Simulation summary

r2SCAN+U gives Sr5Ca3Mn6Fe2O24 [Pm, no. 6] a Mn 3d PDOS per atom integrated over occupied states of 4.8, a barycentre of the filled part of the Mn 3d band referenced to the Fermi energy of -4.18 eV, a Fe 3d PDOS per atom integrated over occupied states of 5.6, a barycentre of the filled part of the Fe 3d band referenced to the Fermi energy of -5.85 eV, an O 2p PDOS per atom integrated over occupied states of 5.1 and a barycentre of the filled part of the O 2p band referenced to the Fermi energy of -2.50 eV.